According to r2SCAN+rVV10, K2Ce2US6 (space group C2/m) has a calculated energy gap of 0.29 eV.